Computed values

formula & space group & theory & remark & highest Γ-point phonon frequency [cm-1] & expt. \\
\hline
rubidium potassium iodide Rb$_3$KI$_4$ & No. 65 & r2SCAN & without LO-TO splitting & 103 & - \\
cuprite (red copper oxide) & - & HSE06 & without LO-TO splitting & 627 & highest zone-centre phonon 79 meV (Γ4- (Γ15-) mode) \\
monoclinic SrBa$_5$S$_2$Se$_4$ & C2/m & SevenNet-l3i5 (machine-learned potential) & without LO-TO splitting & 175 & - \\
cubic Au$_4$PdYb & F$\bar{4}$3m & r2SCAN & without LO-TO splitting & 233 & - \\